First-principles data

1. zinc manganese oxide (Zn₂Mn₃O₈) (space group P6₃mc), Ag substituting for Zn (4-fold site), 1 of 4 replaced: PBE cell parameter a 5.812 angstrom, lattice constant c 9.677 angstrom, ⟨dNN⟩ (dopant site, 4-fold coordination) 2.118 angstrom, volumetric strain based on volume per atom 3.289 %
2. YInAlN3 (space group Cm): LDA computed VBM–CBM gap 1.91 eV
3. TiSn2S6, Hf substituting for Sn in a sheet, 1 in 6: SCAN (remark: doubtful: the cells may differ in a second way, such as a distortion that only some of them made, so their differences needn't come from the stated change) E_vac − E_VBM 6.84 eV
4. gallium aluminum antimonide (GaAl₅Sb₆) (space group Pm), neutral Sb vacancy (site 5 of 6), 24-atom host supercell: PBEsol (remark: doubtful) total spin magnetic moment of the cell 0.040 μ_B, maximum site-projected spin moment 0.002 μ_B
5. tin germanide (SnGe) (space group P6₃/mmc), (101̄0) surface, 10.1-Å-thick slab: PET-OMat-S (machine-learned potential) specific surface energy 0.29 J/m^2
6. BiSbSTe2 (space group R3m): PBE+D3(BJ) C13 27.35 GPa, C33 48.44 GPa, C44 33.67 GPa
7. rubidium barium iodide (RbBaI₃) (space group Pnma): PET-MAD-S 1.6 (machine-learned potential) bulk modulus B0 13 GPa
8. hafnium zirconium titanium oxide (HfZrTi₂O₈) (space group I4̄), neutral O vacancy (site 1 of 2), 24-atom host supercell: WC computed widest gap in the density of states around EF 2.236 eV, computed energy gap between occupied and unoccupied states 0.481 eV
9. D023 zirconium trialuminide(100) slab (space group I4/mmm), 6.0-Å-thick slab: LDA (remark: doubtful: it includes the strain energy of another functional's geometry) specific surface energy 1.97 J/m^2
10. SnC₃Si₁₂ (space group P3m1): PET-OMat-S (machine-learned potential) C44 51.96 GPa, maximum phonon frequency at Γ (simulation cell) 691.1 cm-1, mixing energy relative to SnSi₃ and CSi₃ in the P3m1 structure 45.77 meV per atom, isotropic Poisson ratio (VRH) 0.235, empirical-model Hv 8.518 GPa, polycrystalline P-wave velocity 7.380 km/s
11. Al₂B₃P₅(010) slab (space group Cm), 5.1-Å-thick slab: PBEsol E_vac − E_VBM 5.09 eV
12. cadmium mercury selenide (Cd₃HgSe₄) (space group Pc): r2SCAN heat of formation -0.62 eV/atom
13. sodium indium tungstate (NaInW₂O₈) (space group P2), neutral O vacancy (site 4 of 4), 24-atom cell, chemical potentials of the pure elements: r2SCAN formation energy E_f 5.45 eV
14. Li₉Sb₂As (space group Cmcm): PBEsol average distance from As to its 11 nearest neighbors 2.771 angstrom
15. θ-Al2O3 (space group C2/m), (100) surface, 11.5 Å film: HSE06 CBM depth below vacuum 2.03 eV [experiment: Al2O3 (phase not stated): electron affinity 1.92 eV]
16. lanthanum yttrium oxide (LaYO₃) (space group P3m1), neutral La vacancy, 30-atom host supercell: PBE total spin magnetic moment of the cell 3 μ_B, maximum site-projected spin moment 0.277 μ_B